Relaxed structures from a DFT study of these cases:
- MoO2Cl2 adsorbed on a full inhibitor layer of aniline (bound by aniline + OH* → C6H6N* + H2O; 3.6 per nm²) on wurtzite CoO(0001) with 5.7 bridging OH per nm² (a model of cobalt's native oxide)
- the reaction MoO2Cl2 → MoO2Cl* + Cl* at a full inhibitor layer of aniline (bound by aniline + OH* → C6H6N* + H2O; 3.6 per nm²) on wurtzite CoO(0001) with 5.7 bridging OH per nm² (a model of cobalt's native oxide)
- the reaction O-H* + MoO2Cl2 → O-MoO2Cl* + HCl at a full inhibitor layer of aniline (bound by aniline + OH* → C6H6N* + H2O; 3.6 per nm²) on wurtzite CoO(0001) with 5.7 bridging OH per nm² (a model of cobalt's native oxide)
- the reaction [C6H5N]H* + MoO2Cl2 → [C6H5N]MoOCl2(OH)* at a full inhibitor layer of aniline (bound by aniline + OH* → C6H6N* + H2O; 3.6 per nm²) on wurtzite CoO(0001) with 5.7 bridging OH per nm² (a model of cobalt's native oxide)
- MoO2Cl2 adsorbed on a full inhibitor layer of aniline (bound by aniline + OH* → C6H6N* + H2O; 3.6 per nm²), less one molecule per cell, on wurtzite CoO(0001) with 5.7 bridging OH per nm² (a model of cobalt's native oxide)
- the reaction MoO2Cl2 → MoO2Cl* + Cl* at a full inhibitor layer of aniline (bound by aniline + OH* → C6H6N* + H2O; 3.6 per nm²), less one molecule per cell, on wurtzite CoO(0001) with 5.7 bridging OH per nm² (a model of cobalt's native oxide)
- the reaction [C6H6N]* + MoO2Cl2 → Cl* + [C6H6N]MoO2Cl at a full inhibitor layer of aniline (bound by aniline + OH* → C6H6N* + H2O; 3.6 per nm²), less one molecule per cell, on wurtzite CoO(0001) with 5.7 bridging OH per nm² (a model of cobalt's native oxide)
- the reaction O-H* + MoO2Cl2 → O-MoO2Cl* + HCl at a full inhibitor layer of aniline (bound by aniline + OH* → C6H6N* + H2O; 3.6 per nm²), less one molecule per cell, on wurtzite CoO(0001) with 5.7 bridging OH per nm² (a model of cobalt's native oxide)

They can include metastable forms and reference structures, such as a clean host or a free molecule. Learned potentials proposed many of the starting structures, and made any amorphous part.

A slab (C30Cl2Co48H41MoN5O53), relaxed in r2SCAN+rVV10 with the first 40 atoms held:
180
Lattice="12.7368 0 0 -6.3684 11.0304 0 0 0 27.5" pbc="T T F"
H 1.754 0.906 6
H 8.122 0.905 6.001
H 0.161 3.662 6
H 6.529 3.664 6.001
H -1.429 6.42 6.001
H 4.937 6.42 6
H -3.023 9.176 6.001
H 3.343 9.177 6.001
O 1.616 0.841 6.953
O 7.983 0.842 6.953
O 4.662 0.851 7.036
O 11.029 0.853 7.035
O 0.023 3.599 6.952
O 3.07 3.609 7.035
O 6.391 3.6 6.953
O 9.437 3.61 7.036
O -1.568 6.356 6.953
O 1.477 6.366 7.035
O 4.799 6.357 6.953
O 7.845 6.368 7.035
O -3.161 9.113 6.953
O -0.115 9.124 7.035
O 3.206 9.114 6.953
O 6.253 9.125 7.036
Co -0.131 1.685 7.573
Co 6.237 1.686 7.574
Co -1.722 4.443 7.574
Co 4.645 4.444 7.574
Co -3.314 7.199 7.574
Co 3.053 7.201 7.574
Co -4.906 9.958 7.574
Co 1.461 9.959 7.574
Co 3.227 1.888 7.74
Co 9.595 1.89 7.74
Co 1.635 4.645 7.739
Co 8.002 4.647 7.74
Co 0.044 7.403 7.741
Co 6.411 7.405 7.739
Co -1.549 10.16 7.74
Co 4.818 10.162 7.739
O -0.132 1.851 9.535
O 6.337 1.859 9.513
O -1.666 4.557 9.548
O -3.121 7.427 9.48
O 3.254 7.378 9.499
O 1.557 10.017 9.532
O -4.865 10.135 9.528
O 4.674 4.593 9.557
O 3.174 1.819 9.701
O 9.494 1.849 9.684
O 1.53 4.531 9.688
O 7.948 4.62 9.677
O 0.01 7.334 9.671
O 6.365 7.388 9.698
O -1.541 10.14 9.68
O 4.808 10.134 9.715
Co 7.889 0.849 10.118
Co -3.219 9.271 10.117
Co 1.469 0.953 10.155
Co 6.303 3.695 10.152
Co -1.619 6.405 10.186
Co 1.665 6.433 10.153
Co 8.037 6.51 10.188
Co 3.182 9.183 10.229
Co -0.106 3.643 10.296
Co 4.767 6.426 10.262
Co 4.8 0.938 10.368
Co 11.07 0.945 10.402
Co 3.128 3.658 10.376
Co 9.509 3.679 10.389
Co -0.013 9.164 10.397
Co 6.375 9.215 10.44
O 7.9 0.612 12.035
O -3.291 9.327 12.018
O 1.423 1.082 12.085
O 6.358 3.712 12.093
O -1.543 6.331 12.114
O 1.851 6.494 12.059
O 8.233 6.606 12.105
O 4.901 6.4 12.223
O 3.285 9.125 12.166
O 4.899 0.955 12.313
O -0.059 3.652 12.264
O 10.919 0.968 12.358
O 3.049 3.652 12.408
O 9.368 3.651 12.362
O -0.175 9.022 12.352
O 6.382 9.168 12.461
Co 6.566 1.859 12.724
Co 4.735 4.564 12.72
Co -2.948 7.581 12.725
Co 1.569 9.85 12.703
Co 3.139 1.737 12.78
Co -1.69 4.519 12.813
Co 7.852 4.814 12.804
Co 0.127 7.12 12.803
Co -4.792 10.298 12.786
Co 1.469 4.753 12.87
Co 6.552 7.228 12.903
Co 9.233 1.724 12.968
Co -0.099 1.862 13.044
Co 3.347 7.343 12.97
Co 4.744 10.158 12.991
Co -1.767 10.062 13.136
O 3.029 0.128 13.996
H 5.52 3.661 14.184
N 7.801 2.198 14.351
N 7.126 5.833 14.393
H -2.069 5.897 14.367
N 0.633 5.924 14.354
N -2.125 8.351 14.407
H 6.195 0.08 14.521
H 8.055 3.162 14.57
H -1.227 7.929 14.649
H -4.709 9.05 14.648
O 1.659 9.294 14.57
N -0.483 1.305 14.805
O 4.195 9.905 14.791
H 2.847 0.171 14.946
H 11.289 1.012 14.933
H 1.444 6.298 14.858
H 7.84 6.38 14.878
O 3.446 7.303 14.893
C 5.277 4.355 15.001
C -1.596 5.152 15.012
H 0.838 9.015 15
H 1.991 2.06 15.253
C -0.208 5.266 15.255
C 6.235 5.333 15.346
H 3.965 6.622 15.334
C 6.359 0.571 15.481
C 7.215 1.675 15.528
H 3.626 3.148 15.625
C -2.886 8.371 15.59
C -4.222 8.79 15.588
H 9.244 4.47 15.734
C 4.323 3.922 15.921
C -2.423 4.468 15.914
C 0.174 1.23 16.006
Mo 3.095 9.255 16.024
C 1.518 1.621 16.128
C 0.298 4.687 16.425
H -1.298 10.26 16.547
C 5.725 0.091 16.616
H 1.357 4.783 16.638
C 6.249 5.777 16.673
H 6.775 9.28 16.723
C 7.393 2.299 16.768
H 8.028 3.173 16.836
C -2.334 7.98 16.82
C -4.945 8.915 16.762
H -1.309 7.625 16.852
O 2.672 10.648 16.861
C -1.898 3.872 17.041
H 6.992 6.504 16.979
Cl 1.291 7.936 17.043
H 11.214 0.517 17.128
C 12.265 0.778 17.175
C 4.305 4.431 17.208
C 2.205 1.5 17.328
C -0.531 4.01 17.298
H 3.253 1.775 17.381
C 5.304 5.327 17.582
Cl 4.522 8.41 17.635
H 10.207 3.325 17.729
C 5.924 0.715 17.841
C 6.756 1.825 17.905
H 3.564 4.1 17.923
C -3.068 8.079 17.993
C -4.371 8.568 17.979
H -0.105 3.561 18.188
C 0.212 0.678 18.375
C 1.559 1.022 18.465
H 5.336 5.701 18.597
H 5.432 0.337 18.729
H 6.915 2.334 18.849
H -2.606 7.782 18.928
H -4.938 8.672 18.896
H 12.42 0.317 19.251
H 2.097 0.918 19.399

A slab (C30Cl2Co48H41MoN5O53), relaxed in r2SCAN+rVV10 with the first 40 atoms held:
180
Lattice="12.7368 0 0 -6.3684 11.0304 0 0 0 27.5" pbc="T T F"
H 1.754 0.906 6
H 8.122 0.905 6.001
H 0.161 3.662 6
H 6.529 3.664 6.001
H -1.429 6.42 6.001
H 4.937 6.42 6
H -3.023 9.176 6.001
H 3.343 9.177 6.001
O 1.616 0.841 6.953
O 7.983 0.842 6.953
O 4.662 0.851 7.036
O 11.029 0.853 7.035
O 0.023 3.599 6.952
O 3.07 3.609 7.035
O 6.391 3.6 6.953
O 9.437 3.61 7.036
O -1.568 6.356 6.953
O 1.477 6.366 7.035
O 4.799 6.357 6.953
O 7.845 6.368 7.035
O -3.161 9.113 6.953
O -0.115 9.124 7.035
O 3.206 9.114 6.953
O 6.253 9.125 7.036
Co -0.131 1.685 7.573
Co 6.237 1.686 7.574
Co -1.722 4.443 7.574
Co 4.645 4.444 7.574
Co -3.314 7.199 7.574
Co 3.053 7.201 7.574
Co -4.906 9.958 7.574
Co 1.461 9.959 7.574
Co 3.227 1.888 7.74
Co 9.595 1.89 7.74
Co 1.635 4.645 7.739
Co 8.002 4.647 7.74
Co 0.044 7.403 7.741
Co 6.411 7.405 7.739
Co -1.549 10.16 7.74
Co 4.818 10.162 7.739
O -0.127 1.853 9.533
O 6.341 1.851 9.516
O -3.123 7.424 9.48
O 3.255 7.379 9.498
O 1.555 10.016 9.532
O -4.869 10.132 9.528
O -1.669 4.555 9.55
O 4.678 4.586 9.558
O 3.176 1.816 9.702
O 9.489 1.848 9.685
O 1.538 4.533 9.688
O 7.945 4.619 9.677
O 0.012 7.329 9.671
O 6.366 7.393 9.697
O -1.546 10.136 9.68
O 4.806 10.135 9.716
Co 7.891 0.842 10.132
Co -3.224 9.267 10.115
Co 1.47 0.949 10.154
Co 6.305 3.686 10.153
Co -1.62 6.404 10.184
Co 1.67 6.433 10.155
Co 4.771 6.423 10.249
Co 8.033 6.509 10.188
Co 3.18 9.184 10.232
Co -0.101 3.645 10.287
Co 4.801 0.935 10.368
Co 11.071 0.95 10.398
Co 3.131 3.653 10.377
Co 9.505 3.677 10.389
Co -0.013 9.162 10.393
Co 6.371 9.217 10.448
O 7.903 0.599 12.049
O -3.301 9.328 12.015
O 1.424 1.065 12.083
O 6.368 3.702 12.095
O -1.558 6.334 12.112
O 1.859 6.496 12.064
O 8.218 6.608 12.104
O 4.911 6.374 12.205
O 3.27 9.126 12.168
O 4.899 0.953 12.314
O -0.055 3.658 12.252
O -0.177 9.016 12.343
O 10.929 0.987 12.35
O 3.049 3.641 12.408
O 9.361 3.651 12.362
O 6.368 9.167 12.472
Co 6.569 1.851 12.729
Co 4.742 4.542 12.712
Co -2.971 7.587 12.726
Co 1.559 9.84 12.737
Co 3.136 1.725 12.781
Co -1.694 4.513 12.791
Co 7.849 4.821 12.812
Co 0.125 7.11 12.783
Co -4.801 10.284 12.799
Co 1.477 4.75 12.866
Co 6.542 7.231 12.922
Co 3.375 7.331 12.948
Co 9.237 1.724 12.971
Co -0.083 1.873 13.04
Co 4.73 10.17 12.972
Co -1.767 10.06 13.125
O 3.02 0.114 14.001
H 5.551 3.664 14.204
H -2.091 5.897 14.342
N 0.612 5.906 14.34
N 7.803 2.199 14.354
N 7.128 5.849 14.403
N -2.099 8.347 14.387
H 6.193 0.08 14.551
H 8.061 3.164 14.563
H -1.191 7.912 14.559
O 1.639 9.248 14.601
N -0.459 1.337 14.807
O 3.721 7.462 14.827
O 4.117 10.079 14.772
H 11.316 1.033 14.929
H 1.398 6.293 14.871
H 7.84 6.395 14.893
H -4.644 9.102 14.859
H 2.863 0.162 14.954
C 5.28 4.37 15
C -1.628 5.155 14.995
H 0.824 8.972 15.041
C -0.24 5.248 15.236
H 2.023 2.067 15.261
C 6.213 5.371 15.344
H 3.934 6.672 15.337
C 6.348 0.593 15.501
C 7.206 1.696 15.535
H 3.622 3.165 15.604
C -2.761 8.365 15.628
H 9.205 4.501 15.719
C -4.083 8.812 15.747
C 4.295 3.961 15.897
C -2.463 4.485 15.9
C 0.192 1.265 16.011
Mo 3.13 9.293 16.016
C 1.539 1.646 16.139
C 0.261 4.66 16.404
C 5.697 0.143 16.638
H 1.321 4.734 16.611
H -1.332 10.316 16.58
C 6.167 5.87 16.65
H -1.085 7.582 16.733
C 7.369 2.346 16.764
H 8.001 3.224 16.82
C -2.105 7.948 16.796
O 2.554 10.599 16.901
C -1.947 3.891 17.032
H 6.884 6.625 16.952
Cl 1.573 7.696 17.028
C -4.687 8.932 16.989
H 7.047 9.332 17.049
H 11.22 0.577 17.127
C -0.463 0.827 17.179
C 4.218 4.522 17.16
C 2.214 1.54 17.346
C -0.578 4.008 17.287
H 3.262 1.813 17.405
C 5.188 5.448 17.537
Cl 4.692 8.62 17.586
H 10.149 3.361 17.726
C 5.882 0.792 17.853
C 6.718 1.9 17.903
H 3.45 4.213 17.857
C -2.727 8.033 18.033
C -4.016 8.545 18.143
H -0.157 3.561 18.179
C 0.21 0.734 18.385
C 1.557 1.076 18.483
H 5.168 5.871 18.533
H 5.375 0.437 18.741
H 6.865 2.431 18.837
H -2.186 7.711 18.915
H -4.495 8.644 19.109
H 12.409 0.383 19.259
H 2.087 0.982 19.422

A slab (C30Cl2Co48H41MoN5O53), relaxed in r2SCAN+rVV10 with the first 40 atoms held:
180
Lattice="12.7368 0 0 -6.3684 11.0304 0 0 0 27.5" pbc="T T F"
H 1.754 0.906 6
H 8.122 0.905 6.001
H 0.161 3.662 6
H 6.529 3.664 6.001
H -1.429 6.42 6.001
H 4.937 6.42 6
H -3.023 9.176 6.001
H 3.343 9.177 6.001
O 1.616 0.841 6.953
O 7.983 0.842 6.953
O 4.662 0.851 7.036
O 11.029 0.853 7.035
O 0.023 3.599 6.952
O 3.07 3.609 7.035
O 6.391 3.6 6.953
O 9.437 3.61 7.036
O -1.568 6.356 6.953
O 1.477 6.366 7.035
O 4.799 6.357 6.953
O 7.845 6.368 7.035
O -3.161 9.113 6.953
O -0.115 9.124 7.035
O 3.206 9.114 6.953
O 6.253 9.125 7.036
Co -0.131 1.685 7.573
Co 6.237 1.686 7.574
Co -1.722 4.443 7.574
Co 4.645 4.444 7.574
Co -3.314 7.199 7.574
Co 3.053 7.201 7.574
Co -4.906 9.958 7.574
Co 1.461 9.959 7.574
Co 3.227 1.888 7.74
Co 9.595 1.89 7.74
Co 1.635 4.645 7.739
Co 8.002 4.647 7.74
Co 0.044 7.403 7.741
Co 6.411 7.405 7.739
Co -1.549 10.16 7.74
Co 4.818 10.162 7.739
O -0.139 1.835 9.537
O 6.354 1.854 9.518
O -1.685 4.555 9.548
O -3.167 7.407 9.495
O 3.244 7.363 9.512
O 1.558 10.011 9.538
O -4.787 10.185 9.494
O 4.673 4.605 9.563
O 3.195 1.829 9.702
O 9.478 1.842 9.691
O 1.515 4.523 9.686
O 7.938 4.641 9.683
O -0.017 7.333 9.675
O 6.351 7.351 9.685
O -1.508 10.134 9.682
O 4.778 10.137 9.692
Co 6.302 3.696 10.148
Co 1.64 6.427 10.146
Co -3.186 9.258 10.108
Co 7.889 0.829 10.163
Co 1.485 0.981 10.163
Co -1.648 6.402 10.191
Co 3.173 9.174 10.237
Co -0.127 3.634 10.28
Co 4.76 6.424 10.306
Co 8.008 6.512 10.285
Co 6.409 9.224 10.26
Co 4.813 0.933 10.367
Co 11.06 0.94 10.402
Co 3.126 3.666 10.368
Co 9.485 3.677 10.386
Co 0.007 9.156 10.426
O -3.208 9.328 12.008
O 7.867 0.547 12.084
O 1.421 1.118 12.092
O 6.329 3.708 12.092
O -1.6 6.317 12.122
O 1.805 6.463 12.059
O -0.126 3.622 12.247
O 8.153 6.655 12.209
O 3.303 9.13 12.182
O 6.511 9.253 12.19
O 4.884 0.952 12.316
O 4.897 6.424 12.286
O 10.875 0.93 12.363
O 9.302 3.639 12.354
O 3.032 3.661 12.398
O -0.106 9.003 12.391
Co 6.55 1.853 12.705
Co 4.72 4.576 12.718
Co -4.719 10.312 12.728
Co 3.136 1.753 12.794
Co -1.756 4.494 12.802
Co 1.413 4.704 12.83
Co 7.794 4.834 12.841
Co 0.081 7.086 12.812
Co -2.974 7.588 12.768
Co 1.6 9.784 12.846
Co 3.303 7.359 12.918
Co 4.86 10.112 12.867
Co 9.194 1.705 12.952
Co -0.141 1.835 13.033
Co 6.487 7.427 13.031
Co -1.738 10.069 13.156
O 3.028 0.128 13.998
H 5.47 3.607 14.195
N 0.524 5.837 14.329
N 7.767 2.197 14.352
H -2.175 5.895 14.387
N -2.048 8.383 14.415
H 6.192 0.045 14.533
N 7.068 5.765 14.453
H 8.039 3.157 14.56
H -1.115 8 14.581
N -0.532 1.244 14.782
H 1.373 6.125 14.818
Cl 5.374 8.899 14.792
O 2.039 9.531 14.785
H 2.804 0.167 14.94
H 11.243 0.934 14.9
O 3.064 7.07 14.896
H -4.603 9.059 14.92
C 5.185 4.314 14.985
C -1.716 5.117 14.999
H 7.741 6.347 14.953
C -0.323 5.178 15.22
H 3.819 6.54 15.195
H 1.66 10.311 15.227
H 1.903 2.08 15.252
C 6.12 5.309 15.355
C 6.314 0.576 15.479
C 7.144 1.705 15.517
H 3.533 3.086 15.557
H 9.121 4.475 15.737
C -2.706 8.336 15.658
C -4.047 8.718 15.79
C 4.193 3.886 15.87
C -2.545 4.424 15.894
C 0.142 1.11 15.966
C 1.463 1.567 16.104
C 0.187 4.545 16.361
Mo 2.661 8.374 16.431
H -1.389 10.3 16.532
C 5.617 0.143 16.599
H 1.252 4.599 16.556
C 7.247 2.379 16.741
C 6.027 5.814 16.662
H -0.995 7.59 16.736
H 7.856 3.272 16.806
C -2.034 7.891 16.809
H 11.255 0.186 17.035
C -2.019 3.766 16.985
H 6.732 6.571 16.985
O 1.289 7.593 17.028
C -4.683 8.686 17.024
C 12.277 0.536 17.103
C 4.098 4.423 17.14
H 7.022 9.005 17.089
C -0.644 3.857 17.224
C 2.159 1.431 17.297
H 3.186 1.771 17.363
O 3.959 7.859 17.383
C 5.048 5.366 17.534
Cl 2.516 10.447 17.497
H 10.082 3.213 17.664
C 5.736 0.824 17.802
H 3.337 4.084 17.831
C 6.553 1.948 17.86
C -2.677 7.851 18.037
H -0.215 3.365 18.089
C -4.003 8.256 18.158
C 0.227 0.43 18.3
C 1.548 0.862 18.41
H 5.012 5.779 18.533
H 5.196 0.482 18.676
H 6.652 2.502 18.786
H -2.128 7.504 18.905
H -4.503 8.24 19.119
H 6.095 11.017 19.155
H 2.092 0.753 19.34

A slab (C30Cl2Co48H41MoN5O53), relaxed in r2SCAN+rVV10 with the first 40 atoms held:
180
Lattice="12.7368 0 0 -6.3684 11.0304 0 0 0 27.5" pbc="T T F"
H 1.754 0.906 6
H 8.122 0.905 6.001
H 0.161 3.662 6
H 6.529 3.664 6.001
H -1.429 6.42 6.001
H 4.937 6.42 6
H -3.023 9.176 6.001
H 3.343 9.177 6.001
O 1.616 0.841 6.953
O 7.983 0.842 6.953
O 4.662 0.851 7.036
O 11.029 0.853 7.035
O 0.023 3.599 6.952
O 3.07 3.609 7.035
O 6.391 3.6 6.953
O 9.437 3.61 7.036
O -1.568 6.356 6.953
O 1.477 6.366 7.035
O 4.799 6.357 6.953
O 7.845 6.368 7.035
O -3.161 9.113 6.953
O -0.115 9.124 7.035
O 3.206 9.114 6.953
O 6.253 9.125 7.036
Co -0.131 1.685 7.573
Co 6.237 1.686 7.574
Co -1.722 4.443 7.574
Co 4.645 4.444 7.574
Co -3.314 7.199 7.574
Co 3.053 7.201 7.574
Co -4.906 9.958 7.574
Co 1.461 9.959 7.574
Co 3.227 1.888 7.74
Co 9.595 1.89 7.74
Co 1.635 4.645 7.739
Co 8.002 4.647 7.74
Co 0.044 7.403 7.741
Co 6.411 7.405 7.739
Co -1.549 10.16 7.74
Co 4.818 10.162 7.739
O -0.137 1.839 9.535
O 6.349 1.85 9.519
O -1.683 4.555 9.549
O -3.134 7.421 9.482
O 3.244 7.37 9.508
O 1.557 10.014 9.535
O -4.827 10.156 9.509
O 4.672 4.599 9.564
O 3.181 1.824 9.703
O 9.486 1.838 9.692
O 1.521 4.529 9.686
O 7.942 4.619 9.677
O -0.006 7.336 9.673
O 6.357 7.359 9.692
O -1.524 10.142 9.681
O 4.795 10.13 9.706
Co 6.3 3.689 10.147
Co -3.2 9.267 10.11
Co 7.89 0.831 10.159
Co 1.474 0.963 10.159
Co -1.632 6.402 10.192
Co 1.647 6.431 10.152
Co 8.031 6.504 10.207
Co 3.174 9.18 10.235
Co -0.12 3.638 10.277
Co 4.756 6.426 10.288
Co 4.804 0.938 10.369
Co 11.066 0.937 10.408
Co 3.121 3.661 10.371
Co 9.495 3.669 10.392
Co -0.003 9.163 10.413
Co 6.396 9.211 10.352
O -3.248 9.339 12.009
O 7.879 0.572 12.079
O 1.41 1.089 12.087
O 6.341 3.726 12.092
O -1.58 6.324 12.12
O 1.809 6.481 12.063
O 8.23 6.618 12.122
O -0.109 3.635 12.24
O 3.271 9.143 12.179
O 4.884 0.973 12.319
O 4.882 6.435 12.266
O 6.465 9.179 12.319
O 10.9 0.945 12.37
O 9.335 3.639 12.364
O 3.034 3.664 12.404
O -0.144 9.025 12.37
Co 6.559 1.868 12.707
Co 4.719 4.581 12.704
Co -2.95 7.601 12.748
Co 3.121 1.749 12.788
Co -1.73 4.507 12.817
Co 1.418 4.723 12.841
Co 7.832 4.831 12.814
Co 0.086 7.113 12.816
Co 1.569 9.814 12.841
Co -4.759 10.296 12.766
Co 6.558 7.287 12.924
Co 3.301 7.376 12.93
Co 4.81 10.121 12.906
Co 9.215 1.706 12.967
Co -0.12 1.856 13.042
Co -1.759 10.084 13.139
O 3.006 0.135 14.004
H 5.515 3.699 14.177
N 0.525 5.863 14.328
N 7.776 2.21 14.354
H -2.177 5.913 14.378
N 7.111 5.861 14.403
N -2.078 8.4 14.409
H 6.087 0.152 14.51
H 8.063 3.165 14.566
H -1.144 8.027 14.594
O 1.806 9.361 14.743
N -0.501 1.377 14.822
H 1.377 6.156 14.811
H 2.804 0.194 14.949
H 11.29 1.023 14.947
H 7.821 6.409 14.893
O 3.106 7.004 14.887
H -4.664 9.043 14.877
C 5.262 4.384 14.996
C -1.716 5.156 15.015
Cl 5.05 9.23 14.981
H 1.964 2.177 15.244
C -0.322 5.226 15.234
H 3.859 6.469 15.182
H 1.235 9.987 15.223
C 6.2 5.378 15.344
C 6.277 0.63 15.474
C 7.159 1.717 15.521
H 3.633 3.148 15.608
C -2.751 8.378 15.645
H 9.122 4.526 15.769
C -4.098 8.751 15.76
C 4.306 3.939 15.91
C -2.542 4.487 15.927
C 0.189 1.253 15.995
C 1.522 1.686 16.109
C 0.189 4.63 16.395
Mo 2.714 8.353 16.405
H -1.45 10.376 16.524
C 5.598 0.186 16.6
H 1.254 4.695 16.59
C 6.176 5.848 16.663
C 7.318 2.353 16.758
H 7.966 3.216 16.831
H -1.039 7.676 16.752
C -2.08 7.979 16.813
C -2.014 3.864 17.039
H 6.895 6.599 16.968
O 1.302 7.629 16.989
C -4.731 8.778 16.996
H 6.972 9.095 17.046
H 11.299 0.38 17.101
C -0.407 0.709 17.152
C 4.266 4.454 17.193
C 2.233 1.543 17.293
H 3.269 1.855 17.341
C -0.641 3.969 17.278
O 3.948 7.766 17.402
Cl 2.595 10.456 17.386
C 5.233 5.385 17.567
H 10.089 3.328 17.734
C 5.78 0.823 17.82
C 6.639 1.914 17.884
H 3.525 4.112 17.904
C -2.723 7.988 18.041
C -4.048 8.401 18.146
H -0.211 3.503 18.157
C 0.298 0.593 18.336
C 1.629 0.996 18.421
H 5.239 5.778 18.575
H 5.253 0.475 18.699
H 6.784 2.438 18.822
H -2.174 7.677 18.923
H -4.545 8.429 19.108
H 12.539 0.167 19.202
H 2.188 0.88 19.341

A slab (C30Cl2Co48H41MoN5O53), relaxed in r2SCAN+rVV10 with the first 40 atoms held:
180
Lattice="12.7368 0 0 -6.3684 11.0304 0 0 0 27.5" pbc="T T F"
H 1.754 0.906 6
H 8.122 0.905 6.001
H 0.161 3.662 6
H 6.529 3.664 6.001
H -1.429 6.42 6.001
H 4.937 6.42 6
H -3.023 9.176 6.001
H 3.343 9.177 6.001
O 1.616 0.841 6.953
O 7.983 0.842 6.953
O 4.662 0.851 7.036
O 11.029 0.853 7.035
O 0.023 3.599 6.952
O 3.07 3.609 7.035
O 6.391 3.6 6.953
O 9.437 3.61 7.036
O -1.568 6.356 6.953
O 1.477 6.366 7.035
O 4.799 6.357 6.953
O 7.845 6.368 7.035
O -3.161 9.113 6.953
O -0.115 9.124 7.035
O 3.206 9.114 6.953
O 6.253 9.125 7.036
Co -0.131 1.685 7.573
Co 6.237 1.686 7.574
Co -1.722 4.443 7.574
Co 4.645 4.444 7.574
Co -3.314 7.199 7.574
Co 3.053 7.201 7.574
Co -4.906 9.958 7.574
Co 1.461 9.959 7.574
Co 3.227 1.888 7.74
Co 9.595 1.89 7.74
Co 1.635 4.645 7.739
Co 8.002 4.647 7.74
Co 0.044 7.403 7.741
Co 6.411 7.405 7.739
Co -1.549 10.16 7.74
Co 4.818 10.162 7.739
O -0.138 1.846 9.537
O 6.342 1.859 9.517
O -3.12 7.432 9.48
O 3.253 7.38 9.5
O 1.558 10.021 9.532
O -4.854 10.141 9.522
O -1.673 4.556 9.55
O 4.676 4.59 9.558
O 3.177 1.822 9.701
O 9.492 1.846 9.689
O 1.524 4.521 9.686
O 7.947 4.618 9.678
O 0 7.333 9.666
O 6.373 7.381 9.696
O -1.542 10.148 9.679
O 4.807 10.132 9.715
Co 7.889 0.848 10.139
Co 1.656 6.427 10.129
Co -3.214 9.273 10.124
Co 1.47 0.957 10.152
Co 6.305 3.693 10.16
Co -1.625 6.403 10.191
Co 8.046 6.506 10.194
Co 3.18 9.186 10.234
Co -0.115 3.638 10.296
Co 4.77 6.424 10.251
Co 4.802 0.944 10.373
Co 11.067 0.941 10.411
Co 3.126 3.659 10.376
Co 9.506 3.675 10.396
Co -0.014 9.165 10.382
Co 6.385 9.215 10.419
O 1.823 6.48 12.034
O -3.277 9.338 12.023
O 7.891 0.596 12.057
O 1.428 1.083 12.079
O 6.358 3.719 12.103
O -1.551 6.334 12.118
O 8.26 6.605 12.11
O 4.91 6.405 12.217
O 3.275 9.136 12.176
O 4.897 0.971 12.32
O -0.077 3.647 12.265
O -0.184 9.022 12.331
O 10.912 0.958 12.371
O 9.361 3.649 12.371
O 3.044 3.661 12.408
O 6.418 9.16 12.428
Co 6.568 1.865 12.737
Co 4.732 4.567 12.723
Co -2.933 7.602 12.743
Co 1.537 9.825 12.718
Co 3.135 1.748 12.784
Co -1.7 4.525 12.823
Co 7.852 4.823 12.818
Co 0.117 7.128 12.809
Co -4.78 10.3 12.794
Co 1.451 4.747 12.861
Co 6.572 7.236 12.878
Co 3.334 7.333 12.896
Co 9.23 1.716 12.976
Co -0.096 1.855 13.042
Co 4.788 10.142 12.967
Co -1.761 10.093 13.146
O 3.015 0.139 14.004
H 5.563 3.678 14.223
N 7.813 2.213 14.356
H -2.075 5.918 14.39
N 0.62 5.93 14.35
N 7.111 5.877 14.39
N -2.077 8.398 14.406
H 6.275 0.035 14.581
H 8.079 3.177 14.56
H -1.14 8.039 14.599
O 1.63 9.335 14.601
N -0.448 1.269 14.797
H 1.465 6.278 14.818
O 3.218 7.237 14.833
H -4.649 9.088 14.835
O 4.489 9.653 14.836
H 11.332 0.954 14.933
H 7.817 6.428 14.882
H 2.846 0.204 14.956
C 5.265 4.399 14.995
C -1.602 5.159 15.018
H 1.997 2.124 15.251
C -0.212 5.273 15.257
C 6.169 5.431 15.321
H 3.827 6.662 15.311
C 6.37 0.601 15.507
C 7.201 1.724 15.535
H 3.653 3.149 15.629
C -2.765 8.382 15.631
H 9.245 4.468 15.74
C -4.106 8.779 15.728
Mo 2.997 9.279 15.718
C 4.292 3.978 15.903
C -2.422 4.46 15.915
C 0.221 1.194 15.991
C 1.546 1.647 16.118
C 0.298 4.686 16.422
C 5.702 0.169 16.642
H 1.359 4.778 16.631
C 6.08 5.983 16.606
H -1.302 10.324 16.591
O 2.784 10.701 16.664
C 7.329 2.405 16.751
H 7.953 3.29 16.804
H -1.09 7.634 16.761
C -2.125 7.963 16.81
H 6.781 6.755 16.897
C -1.893 3.843 17.029
C -4.755 8.824 16.954
H 6.959 9.18 16.993
H 11.3 0.384 17.096
C -0.4 0.694 17.153
C 4.192 4.564 17.15
C 2.234 1.548 17.32
C -0.527 3.988 17.286
H 3.266 1.873 17.381
C 5.116 5.549 17.501
Cl 2.905 7.946 17.634
H 10.219 3.277 17.71
C 5.843 0.854 17.842
C 6.66 1.977 17.886
H 3.442 4.235 17.858
C -2.788 7.977 18.027
C -4.103 8.425 18.114
H -0.098 3.526 18.168
H 9.221 0.235 18.253
C 0.279 0.628 18.357
C 1.609 1.033 18.452
H 5.078 5.994 18.487
H 5.325 0.511 18.729
H 6.788 2.522 18.813
H -2.266 7.642 18.916
H -4.613 8.463 19.068
H 12.493 0.253 19.23
H 2.147 0.957 19.389
Cl 9.444 0.634 19.492
